r2SCAN gives HfZr4C4 [I4/m] an absorption of a small sphere in water (400 to 700 nm) of 16 μm²/μm³ and an absorption of a small sphere in water (700 to 1350 nm) of 6.0 μm²/μm³.

r2SCAN+rVV10 gives As4Te3 [R-3m] an absorption of a small sphere in water (400 to 700 nm) of 5.9 μm²/μm³ and an absorption of a small sphere in water (700 to 1350 nm) of 1.6 μm²/μm³.

r2SCAN predicts that Ca2Pt4Al3Sn [P-4m2] has an absorption of a small sphere in water (400 to 700 nm) of 26 μm²/μm³ and an absorption of a small sphere in water (700 to 1350 nm) of 4.5 μm²/μm³.

r2SCAN+rVV10 gives BiLa6As5 [C2/m] an absorption of a small sphere in water (400 to 700 nm) of 10 μm²/μm³ and an absorption of a small sphere in water (700 to 1350 nm) of 4.6 μm²/μm³.

r2SCAN gives AlZr2Mg [P4/mmm] an absorption of a small sphere in water (400 to 700 nm) of 14 μm²/μm³ and an absorption of a small sphere in water (700 to 1350 nm) of 5.0 μm²/μm³.

r2SCAN predicts that Ir4RhLa2B4 [Fmmm] has an absorption of a small sphere in water (400 to 700 nm) of 13 μm²/μm³ and an absorption of a small sphere in water (700 to 1350 nm) of 4.2 μm²/μm³.

r2SCAN predicts that Ag2CuMg8 [C2/m] has an absorption of a small sphere in water (400 to 700 nm) of 9.2 μm²/μm³ and an absorption of a small sphere in water (700 to 1350 nm) of 2.9 μm²/μm³.

r2SCAN predicts that Rh2NiY2 [Immm] has an absorption of a small sphere in water (400 to 700 nm) of 14 μm²/μm³ and an absorption of a small sphere in water (700 to 1350 nm) of 4.6 μm²/μm³.

r2SCAN predicts that Pt2YLaSi2 [P-3m1] has an absorption of a small sphere in water (400 to 700 nm) of 28 μm²/μm³ and an absorption of a small sphere in water (700 to 1350 nm) of 5.8 μm²/μm³.

r2SCAN predicts that Ba2Ga3Sn [Pmm2] has an absorption of a small sphere in water (400 to 700 nm) of 13 μm²/μm³ and an absorption of a small sphere in water (700 to 1350 nm) of 4.4 μm²/μm³.

r2SCAN gives Nb4VNi4P4 [I4/m] an absorption of a small sphere in water (400 to 700 nm) of 12 μm²/μm³ and an absorption of a small sphere in water (700 to 1350 nm) of 4.4 μm²/μm³.

r2SCAN predicts that Ga2IrTi3 [P4/mmm] has an absorption of a small sphere in water (400 to 700 nm) of 14 μm²/μm³ and an absorption of a small sphere in water (700 to 1350 nm) of 4.7 μm²/μm³.

r2SCAN predicts that Zr6SbN [R-3] has an absorption of a small sphere in water (400 to 700 nm) of 13 μm²/μm³ and an absorption of a small sphere in water (700 to 1350 nm) of 4.7 μm²/μm³.

r2SCAN gives Sr3ScTa2O9 [P-3m1] an absorption of a small sphere in water (400 to 700 nm) of 2.4 μm²/μm³ and an absorption of a small sphere in water (700 to 1350 nm) of 27 μm²/μm³.

r2SCAN predicts that Ga2In2Mg5 [Cmce] has an absorption of a small sphere in water (400 to 700 nm) of 8.6 μm²/μm³ and an absorption of a small sphere in water (700 to 1350 nm) of 2.1 μm²/μm³.

r2SCAN predicts that AlNbRu2 [P4/mmm] has an absorption of a small sphere in water (400 to 700 nm) of 6.0 μm²/μm³ and an absorption of a small sphere in water (700 to 1350 nm) of 2.6 μm²/μm³.